DFT results

Crystal	Space group	Case	Functional	Remark	Magnetization M [μB/atom]
tetragonal GaFe5Ti4	P4/mmm, No. 123	(110) facet, 8.2 Å film	r²SCAN	doubtful	0.54